We ran r²SCAN on Nb2NiAu (P4/mmm) and found that its imaginary part of the interband dielectric function at 0.5 eV is 71, its imaginary part of the interband dielectric function at 0.75 eV is 45, its imaginary part of the interband dielectric function at 1 eV is 41, its imaginary part of the interband dielectric function at 1.25 eV is 37, its imaginary part of the interband dielectric function at 1.5 eV is 32 and its imaginary part of the interband dielectric function at 2 eV is 17. We ran r²SCAN on monoclinic Rb₂(H₃PO₄)(SeO₄) (No. 7) and found that its electron band mass is 0.70 m_e.